First-principles data

| Compound | Symmetry | System | Method | Remark | Result |
|---|---|---|---|---|---|
| β-CuCNS | R3m | -0.8% uniaxial strain parallel to [11-20] | MACE-MPA-0 (machine-learned potential) | - | E_strained − E_unstrained 0.091 meV/atom; σ (uniaxial, tension positive) -0.214 GPa |
| C8H8O2Se2 | P-1 | lattice fixed to that of C8H8O2S2 | rVV10 | - | calculated minimum direct energy gap 0.901 eV |
| BaCu2Se2 | Pnma | - | M06-HF | - | lowest photon energy hν with α ≥ 10 μm⁻¹ 7.297 eV; power reflection coefficient at 589 nm 13.39 %; index of refraction n for 589 nm light 2.155; optical constant k at λ = 589 nm 0.000; index of refraction n for 193 nm light 2.585; optical constant k at λ = 193 nm 0.000 |
| phenanthrene (C14H10) | - | - | HSE06+D3 | - | smallest first-neighbour distance of hydrogen 1.080 Å; distance from H to its farthest first-shell neighbor 1.085 Å |
| Al2Ge2Te7 | C2/m | - | PET-OMat-S (machine-learned potential) | - | Hill shear modulus 5.64 GPa; Hill Young's modulus E_H 15.44 GPa; Poisson's ratio (Voigt–Reuss–Hill average) 0.369; speed of sound (longitudinal, polycrystalline) 2.306 km/s; speed of sound (shear waves, polycrystal) 1.052 km/s; elastic Debye temperature θ_D 110.8 K |
| Pd5CuSn4 | P4/mmm | - | r2SCAN | - | density ρ 10.23 g/cm^3; average nearest-neighbor distance ⟨d_NN⟩ 2.808 Å; lattice constant a 3.332 Å; unit-cell parameter c 15.65 Å; first-shell ⟨d⟩ at the Sn site 2.961 Å |
| beta-O | R-3m | (0001) plane strained biaxially by +2%, remaining dimensions unchanged | TM | - | maximum local spin moment 0.801 μB |
| Nb7Si | I4/mmm | - | PBEsol | - | ΔE_f -0.11 eV atom⁻¹ |
| TaAgCu | P4/nmm | -0.5% uniaxial strain parallel to [100] | optB88-vdW | - | density of states N(E) averaged over approximately E_F ± 0.2 eV 0.396 states/eV per atom; E_strained − E_unstrained 0.132 meV/atom; σ (uniaxial, tension positive) -0.881 GPa |
| CoAg2Sb8 | P-1 | lattice fixed to that of CoNi2Sb8 | BEEF-vdW | - | density of states N(E) averaged over approximately E_F ± 0.4 eV 0.437 states/eV per atom |
| Hf2NbSnS8 | P2/m | - | MS-PBEl | doubtful: it includes the strain energy of another functional's geometry | ΔE_f -1.04 eV atom⁻¹ |
| ordered Hf0.5Zr0.5TiVRu | P-4m2 | - | r2SCAN | not the ground state; doubtful | elastic tensor component C44 65.88 GPa; Poisson's ratio (Voigt–Reuss–Hill average) 0.295; speed of sound (longitudinal, polycrystalline) 5.501 km/s; speed of sound (shear waves, polycrystal) 2.965 km/s; elastic Debye temperature θ_D 386.9 K |
| GaGe | F-43m | lattice fixed to that of SnGe | PBEsol | - | K_0 18 GPa |
| ordered Hg0.5Zn0.5Te | P3m1 | - | r2SCAN | - | lowest photon energy hν with α ≥ 10 μm⁻¹ 2.100 eV; power reflection coefficient at 589 nm 31.11 %; index of refraction n for 589 nm light 3.453; optical constant k at λ = 589 nm 0.471; index of refraction n for 193 nm light 1.383; optical constant k at λ = 193 nm 2.221 |
| InGaPAs | Pmm2 | -1.6% biaxial strain in the (001) plane | mBEEF | - | calculated band-gap energy 0.78 eV |
| Ru3Ni | Pmm2 | - | PBEsol | without LO-TO splitting | highest optical phonon frequency at Γ 265 cm⁻¹ |